[harmonic transition-state theory on rev-vdW-DF2] dissociation of SiOC(CH3)(CHC(CH3)(O))* into acac* and Si* on Ir(100), acac: acetylacetonate (remark: this method missed its lab check on barriers; the barrier may be too low, as DFT didn't follow the whole path): lg(k_fwd/s⁻¹) at 200 °C = 7.0, lg(k_fwd/s⁻¹) at 300 °C = 8.0, lg(k_fwd/s⁻¹) at 400 °C = 8.7, log10 k_b (s⁻¹ per site, unit coverages) at 300 °C = 6.0
[harmonic transition-state theory on r²SCAN+rVV10//rev-vdW-DF2] H-transfer step from adsorbed CH2 to the Rh(100) surface, CH2* → CH* + H* (remark: the same calculation in rev-vdW-DF2 missed its lab check on barriers): lg(k_fwd/s⁻¹) at 200 °C = 13.0, lg(k_fwd/s⁻¹) at 300 °C = 13.1, lg(k_fwd/s⁻¹) at 400 °C = 13.1, log10 k_b (s⁻¹ per site, unit coverages) at 300 °C = 5.5
[harmonic transition-state theory on r²SCAN+rVV10//rev-vdW-DF2] elementary step N2H4* → NH2NH* + H* on Cl-covered Mo(110) with 5.3 preadsorbed Cl atoms per nm², cell cross-section 1.12 nm^2 (remark: the same calculation in rev-vdW-DF2 missed its lab check on clean surfaces' barriers; the layer rearranges into a higher form than its reference, and a lower one may exist): lg(k_fwd/s⁻¹) at 200 °C = 7.1, lg(k_fwd/s⁻¹) at 300 °C = 8.2, lg(k_fwd/s⁻¹) at 400 °C = 8.9, log10 k_b (s⁻¹ per site, unit coverages) at 300 °C = -0.6
[harmonic transition-state theory on RPBE//rev-vdW-DF2] reaction Ru(chd)(CO)3* → Ru(chd)(CO)2* + CO* on Ru(10-15) precovered with 5.9 CO per nm², 1.69 nm² cell, chd: 1,3-cyclohexadiene (remark: may be too fast, as any rise to the separated fragments isn't counted): lg(k_fwd/s⁻¹) at 200 °C = 11.4, lg(k_fwd/s⁻¹) at 300 °C = 11.7, lg(k_fwd/s⁻¹) at 400 °C = 11.9